With rev-vdW-DF2//r2SCAN+rVV10, we obtain for the reaction C5H14NSi* → CH2* + C4H12NSi* at a full inhibitor layer of (dimethylamino)trimethylsilane (bound by SiMe3(NMe2) → SiC5H14N* + ½ H2; 1.9 per nm²) on bare Ru(0001) (1.57 nm² cell) (remark: r2SCAN+rVV10 missed its lab check on layers' densities and losses; a lower path may exist) an energy barrier to reaction of 0.23 eV.
With r2SCAN+rVV10, we obtain for the reaction MoOF3* + H2 → MoHOF2* + HF on TiN(111) with a full layer of O in the places of the next N, and H on one O in three, carrying the product of O-H* + MoOF4 → O-MoOF3* + HF (supercell area of 0.93 nm²) (remark: not checked against measurements; the reference surface relaxed to a lower form) an energy of the transition state with respect to the separated reactants of 1.14 eV, a reaction energy from the separated reactants to the adsorbed products of 0.85 eV, a ΔE, separated reactants → separated products of 1.16 eV and a ΔE_des (gaseous product) of 0.31 eV.